| Compound | Space group | System | Theory | Remark | Result |
|---|---|---|---|---|---|
| Pt2O3 | Cmce | - | DFT-r2SCAN | - | magnetization M 0.00 Bohr magnetons per atom |
| monoclinic Cu2O5Sn | P2_1/c | - | r2SCAN+rVV10 | - | enthalpy of formation -1.00 eV atom⁻¹ |
| monoclinic O6SiV2 | C2 | - | r2SCAN+U | - | computed lowest direct bandgap 1.16 eV |
| orthorhombic FNSSrZr | Pmmn | - | DFT-r2SCAN | - | G-modulus 54 GPa; Young's modulus 135 GPa |
| monoclinic GaN4PrZn3 | P2_1/m | non-spin-polarized | DFT-r2SCAN | - | mean atomic volume 12.8 Å³ per atom |
| trigonal Ga2NTi2 | P-3m1 | - | DFT-r2SCAN | - | mean atomic volume 13.6 Å³ per atom |
| cubic GaTi2V5 | Fm-3m | - | DFT-r2SCAN | - | G-modulus 56 GPa; Young's modulus 143 GPa |
| monoclinic Re2Si | C2/m | - | DFT-r2SCAN | - | G-modulus 173 GPa; Young's modulus 439 GPa |
| monoclinic AgAuO·H2O | P2_1 | - | r2SCAN+rVV10 | - | magnetization M 0.00 Bohr magnetons per atom |
| CuCrO4 | C2/c | - | r2SCAN+U | - | magnetization M 0.00 Bohr magnetons per atom |
| monoclinic AlInNi2O5 | C2/m | - | r2SCAN+U | the magnetic order is undecided | magnetization M 0.11 Bohr magnetons per atom |
| SrMgH4 | Cmc21 | - | DFT-r2SCAN | - | mean ΔE for complete H2 loss 1.38 eV per molecule; theoretical weight loss on complete H2 release 3.48 % |